Computed values

TiVAl6 (space group P4/mmm) by r2SCAN -> ρλ figure of merit along the worst transport axis 33.6 ×10⁻¹⁶ Ω m²
Bi₃CuNd₅ (space group P6₃/mcm, No. 193) by r2SCAN+rVV10 -> ρλ figure of merit along the worst transport axis 55.3 ×10⁻¹⁶ Ω m², spin polarization of the current -4 %
In₃Ag₂IrY₃ (space group P6̄2m, No. 189) by r2SCAN -> ρλ figure of merit along the worst transport axis 32.1 ×10⁻¹⁶ Ω m²
SnPdSc₄O (space group Cmcm, No. 63) by r2SCAN -> ρλ figure of merit along the worst transport axis 91.7 ×10⁻¹⁶ Ω m²
AgMg₃Ca (space group Cmmm, No. 65) by r2SCAN -> ρλ figure of merit along the worst transport axis 17.9 ×10⁻¹⁶ Ω m²
RuReV₄ (space group P4/mmm, No. 123) by r2SCAN -> ρλ figure of merit along the worst transport axis 12.3 ×10⁻¹⁶ Ω m²
Ni₂Co (space group Pnma, No. 62) by r2SCAN -> ρλ figure of merit along the worst transport axis 11.5 ×10⁻¹⁶ Ω m², spin polarization of the current 79 %
CaSbS3 (space group Pnma) by r2SCAN -> ρλ figure of merit along the worst transport axis 110 ×10⁻¹⁶ Ω m²
Hf2Ni9Zn (space group P4/mmm) by r2SCAN -> ρλ figure of merit along the worst transport axis 37.4 ×10⁻¹⁶ Ω m², spin polarization of the current -5 %
Al₃RhSc₂ (space group R3̄m, No. 166) by r2SCAN -> ρλ figure of merit along the worst transport axis 14.1 ×10⁻¹⁶ Ω m²
In₃Rh₂Sc₃ (space group P6̄2m, No. 189) by r2SCAN -> ρλ figure of merit along the worst transport axis 17.6 ×10⁻¹⁶ Ω m²
Ru₂EuGeAs (space group I4mm, No. 107) by r2SCAN -> ρλ figure of merit along the worst transport axis 20.7 ×10⁻¹⁶ Ω m², spin polarization of the current -18 %